First-principles data

Calculations on Sr$_{2}$AuAs in R3m with r2SCAN+D3(BJ) yield a computed E$_{g}$^dir of 0.602 eV. Calculations on NaLiS in P4/nmm with LDA yield a computed band gap of 2.92 eV. Calculations on WSi$_{2}$C$_{3}$ in P3m1 with EV93 yield a ρλ figure of merit for c-axis transport of 51.56 10⁻¹⁶ Ω m². With r²SCAN, we obtain for BeCd2ZnS4 in R3m (+2.4% uniaxial strain along [11-20], other dimensions held) a computed E$_{g}$^dir of 1.987 eV. Calculations on ordered Hf$_{0.2}$Ti$_{0.8}$S$_{2}$ in C2/m (biaxially strained by +1.6% in the (001) plane) with PBEsol0 yield a computed E$_{g}$^dir of 1.590 eV. With LDA, we obtain for ordered InP$_{0.6}$As$_{0.4}$ in Imm2 an E$_{f}$ of -0.22 eV/atom. With WC, we obtain for Pt$_{2}$CuIn in Pmmm a density of electronic states g(E) within roughly 0.2 eV on either side of the Fermi level of 0.264 states/eV per atom and an average band velocity magnitude at E$_{F}$ of 8.725 10⁵ m/s. With HSE06+D3(BJ), we obtain for FeOCl-type titanium nitride bromide a computed band gap of 1.60 eV. Calculations on DyYV2O8 in I-4m2 with MACE-MPA-0 (machine-learned potential) yield a VRH shear modulus G of 48.11 GPa, a Young's modulus E in the Hill approximation of 128.8 GPa, a maximum phonon frequency at Γ (simulation cell) of 868.3 cm⁻¹, a mixing energy relative to YVO$_{4}$ and DyVO$_{4}$ in the I41/amd structure of -0.305 meV per atom, a polycrystalline Poisson's ratio ν (Hill average) of 0.339 and a longitudinal sound speed in the polycrystalline material of 6.425 km s⁻¹. Calculations on ordered ZrTa$_{0.5}$Nb$_{0.5}$Ge in Immm with HSE yield a volume of 18.5 Å3/atom. With r²SCAN, we obtain for TaMg4PN6 in Cm (remark: doubtful) an effective mass of electrons of 0.94 m_0. Calculations on wurtzite Si$_{0.5}$Ge$_{0.5}$ in P6$_{3}$mc (under an applied pressure of 1.5 GPa) with ωB97X yield a computed E$_{g}$^dir of 5.508 eV.